| Crystal | Symmetry | Case | Method | Remark | Result |
|---|---|---|---|---|---|
| amorphous In-Ga-Zn oxide (In:Ga:Zn = 5:1:6) | - | Zn atom (bonded to 4 O; 2.97 Å from the defect) at interstitial H (charge +1; as a hydroxyl; nearest metals In at 2.5 Å, In at 2.6 Å, In at 2.7 Å, Ga at 2.7 Å and Zn at 3.0 Å) | LAK on r²SCAN geometries | such values missed their lab check; a learned potential made the glass | nuclear quadrupole coupling constant C_Q of ⁶⁷Zn 19.1 MHz |
| elementary step AlCl3* → AlCl2* + Cl* on Al3Sc(111) (Al/Sc termination, I precoverage 5.2 nm⁻²) | - | 1.16 nm² cell | r²SCAN+rVV10//rev-vdW-DF2 | the same calculation in rev-vdW-DF2 missed its lab check on clean surfaces' barriers; the saddle has no imaginary mode on a rigid slab; the layer rearranges into a higher form than its reference, and a lower one may exist; it binds differently on the clean surface | coverage-induced shift of the transition-state energy from its clean-surface value, both relative to the gas phase 1.09 eV |
| cubic yttrium sesquioxide | - | Cu dopant on an Y site, on the Y site with 6 O neighbours at a mean 2.28 Å, net spin 1 μB at charge +1 and 2 μB at charge 0, in a metastable form at charge 0 | r2SCAN | a lower electronic state was found; one vibration describes it poorly; from an extrapolated curve; such barriers missed their lab check, and real ones can be far lower | Marcus barrier for conduction-band electron capture by the +1 charge state 2.16 eV |
| gaseous TeCl(OMe) | - | name: chloro(methoxo)tellurium | binary-encounter-Bethe (BEB) theory on G0W0 levels//ωB97X-D3(BJ) | this method missed its lab check | σ_max (total electron-impact ionization) 13.3 Å² |
| alpha-aluminum(III) oxide | No. 167 | vacancy–Ga defect pair (V_O–Ga_Al), in its lowest form at each charge | DD-r²SCAN | not checked against measurements | trace of the relaxation volume tensor for q = -1, EF at the VBM 5.8 Å³; relaxation volume (charge state -1, electron reservoir at the CBM) -2.2 Å³ |
| the reaction NH3* → NH2* + H* on Rh(111) precovered with 1.9 (MeCp) per nm² | - | 1.57 nm² cell | RPBE//rev-vdW-DF2 | the clean surface's cell may differ in width | coverage-induced shift of the transition-state energy from its clean-surface value, both relative to the gas phase 0.10 eV |
| Si/C co-doped Al0.75Sc0.25N (8.33% Si on metal sites, 8.33% C on anion sites) constrained to the flat-layered hexagonal geometry | - | stress-free, one quasi-random Al32Sc12Si4C4N44 cell | r2SCAN | the same calculation in HSE06 missed its lab check | computed band-gap energy (counting any defect levels) 1.75 eV |
| wurtzite AlN | P63mc | B on Al's site next to Be on Al's site, charge 0, spin 1/2, about C1 symmetry, nucleus: Al with 4 N at 1.88 to 1.93 Å, 4.3 Å from the atom with the most spin | PBEsol on HSE06 geometries | the isotropic part lacks core polarization | isotropic hyperfine parameter a for ²⁷Al 12.3 MHz; axial part b of the aluminum-27 hyperfine interaction (A∥ = A_iso + 2b) 3.42 MHz |